Simulation summary

At the r²SCAN level, NiSbO4 (Cmmm) shows a D<sub>calc</sub> of 6.48 g/cm^3, a ΔE vs. competing phases of 79 meV per atom, a crystal binding energy relative to isolated atoms of 4.38 eV/atom and a total density of states (TDOS) at E<sub>F</sub> of 0.23 per eV per atom.
At the r²SCAN level, Tl2InCr2NbSe8 (C2/m) shows a D<sub>calc</sub> of 5.83 g/cm^3 and a crystal binding energy relative to isolated atoms of 3.60 eV/atom.
At the r²SCAN+D4 level, Y6(NH2)2As5 (C2/m) shows a D<sub>calc</sub> of 4.82 g/cm^3, a ΔE vs. competing phases of 103 meV per atom and a total density of states (TDOS) at E<sub>F</sub> of 0.22 per eV per atom.
At the PBEsol level, Nd2Ni2Sn (Immm) shows a D<sub>calc</sub> of 8.43 g/cm^3, a ΔE vs. competing phases of 1 meV per atom and a total density of states (TDOS) at E<sub>F</sub> of 0.81 per eV per atom.
At the r²SCAN level, MoNRe (Pnnm) shows a D<sub>calc</sub> of 14.09 g/cm^3, a crystal binding energy relative to isolated atoms of 6.29 eV/atom and a total density of states (TDOS) at E<sub>F</sub> of 0.279 per eV per atom.
At the r²SCAN+rVV10 level, Gd3NSe3 (Pnma) shows a D<sub>calc</sub> of 7.30 g/cm^3, a ΔE vs. competing phases of -8 meV per atom and a crystal binding energy relative to isolated atoms of 5.80 eV/atom.
At the r²SCAN level, Ga<sub>2</sub>GeO<sub>5</sub> (P-1) shows a D<sub>calc</sub> of 5.74 g/cm^3, a ΔE vs. competing phases of 12 meV per atom and a crystal binding energy relative to isolated atoms of 4.94 eV/atom. In experiments on Ga2GeO5 (Pnnm), the density is 4.98 g/cm³.
At the r²SCAN level, CuAl3TeS4 (C2) shows a D<sub>calc</sub> of 3.38 g/cm^3, a ΔE vs. competing phases of 57 meV per atom and a crystal binding energy relative to isolated atoms of 4.15 eV/atom.